- amorphous-phase InGaZnO4, O atom (bonded to 1 In and 3 Zn; 3.77 Å from the defect) at an O vacancy (charge 0; the missing O was bonded to 1 In and 3 Zn; nearest metals Zn at 1.6 Å, Zn at 1.8 Å, In at 1.9 Å, Zn at 2.5 Å and Ga at 3.3 Å): HSE06 on r2SCAN geometries (remark: such values missed their lab check; a learned potential made the glass) ¹⁷O C_Q -2.46 MHz